DFT results

Within DFT (LDA), a neutral Si-on-Mg antisite (4-fold site) in Mg4SnSiO8 (C2/m) (28-atom cell, from the pure elements) (remark: doubtful: it includes the strain energy of another functional's geometry) is found to have a defect formation enthalpy ΔH_f of 4.05 eV. In-site Cd in CuAu-type CuInS2 (1 in 8) was studied in r2SCAN+rVV10, where its substitution energy E_sub equals 0.38 eV. Within HSE12s, a sheet of Bi2Sb2S3Se3 (remark: doubtful) is found to have an E_vac − E_VBM of 6.19 eV. Within DFT (LDA), Te-site Bi (4-fold site) in Sc2Te3 (P-1) (1 in 18) (remark: doubtful: it includes the strain energy of another functional's geometry) is found to have a substitution energy E_sub of 1.81 eV. Within DFT (LDA), Tl2HSBr (P2_1/m) is found to have a hole effective mass (harmonic mean over directions) of 0.822 m_e. The (100) surface of SrCuGaSi2 (I-4m2) (4.3 Å film) was studied in HSEsol (remark: doubtful: it includes the strain energy of another functional's geometry), where its E_surf equals 1.02 J m-2. ScAgTe2 (R3m) was studied in HISS+SOC, where its theoretical lowest direct bandgap equals 1.942 eV. Within r2SCAN+SOC, As-site Sb in Sr5BiAs2 (Fmmm) (1 in 8) is found to have a D(E) averaged from about 0.4 eV below to about 0.4 eV above E_F of 0.292 states/eV per atom.